Simulation summary

| Compound | Space group | Theory | Shortest bond length from Mo to its first coordination sphere [angstrom] | Longest Mo bond length in the first coordination shell [angstrom] |
|---|---|---|---|---|
| ordered Mo$_{0.75}$W$_{0.25}$O$_{3}$ | Cm, no. 8 | r2SCAN+rVV10 | 1.671 | 2.143 |
| Ta2MoWSi2C6 | Cm | r2SCAN | 2.032 | 2.135 |